YOBr (P4/nmm), orbitals: Br O Y / r²SCAN+D4 / Y d-projected weight of the highest occupied states in a free-standing layer: 0.0 % / Br s-projected share of the lowest unoccupied states of the isolated monolayer: 4 % / Br p contribution to the monolayer conduction band minimum: 1 % / O s-projected share of the lowest unoccupied states of the isolated monolayer: 0.0 % / O p contribution to the monolayer conduction band minimum: 3 % / Y s-projected share of the lowest unoccupied states of the isolated monolayer: 49 %